DFT-HSE06 gives Ca1 H1 Mg1 P1 (R-3m, No. 166) a CBM effective mass of 0.47 m_0.

MACE-MPA-0 (machine-learned potential) predicts that In2 N4 Sc1 Y1 (Pmm2, No. 25) has a V/N of 16.4 A^3/atom.

PBEsol+SOC gives Co1 Mo1 Ru3 Ti3 (P4mm, No. 99) a density of states N(E) averaged over approximately E_F ± 0.2 eV of 0.624 states/eV per atom, a largest on-site spin moment of 1.221 μB and a largest orbital moment magnitude on any atom of 0.055 μB.

DFT-HSE06 predicts that Sn4GeTe5 (R-3m) has a calculated band gap E_g of 0.24 eV.